Computed values

At the LDA level, Co1 Fe3 Ni1 Pt1 [P3m1] (under biaxial strain of -0.75% in the (0001) plane) shows a strain perpendicular to the (0001) plane of 0.443 %.
At the PBEsol level, Cd1 Ge1 H2 O4 [Pm] (under biaxial strain of -0.5% in the (001) plane) shows a cell length a of 4.554 Å, a b lattice parameter of 3.018 Å, a c-axis lattice parameter of 5.165 Å, a mass per unit volume of 5.878 g/cc, a mean nearest-neighbor separation of 1.398 Å and a maximum first-shell bond length around cadmium of 2.784 Å.
At the PBE level, Mg4 N1 [Pm-3m] shows a density of states within about 0.2 eV of the Fermi energy of 0.368 states/eV per atom.
At the PBE level, As [Pm-3m] shows a Poisson's ratio (Voigt–Reuss–Hill average) of 0.288, a polycrystalline longitudinal sound velocity of 4.623 km/s, an isotropic aggregate V_S of 2.522 km/s and a θ_D from the mean sound velocity of 306.1 K. In experiments on As (R-3m), the Debye temperature is 285 K (approximate value).
At the MS2 level, C4 Ge1 Si5 [R3m] (remark: doubtful: it includes the strain energy of another functional's geometry) shows a formation enthalpy of 0.01 eV/atom.
At the PBE level, Hf5 S9 Se1 [P3m1] shows a directionally averaged hole effective mass (harmonic mean) of 0.311 m0.
At the PBEsol level, SrCaCd4Sb4 [P-3m1] shows a cell volume per atom of 28.8 Å³/atom.
According to HSE06, an atomically thin sheet of Bi1 Ge1 Sb1 Se4 (biaxial in-plane strain ε = -1.2%) has a calculated band gap E_g of 0.40 eV.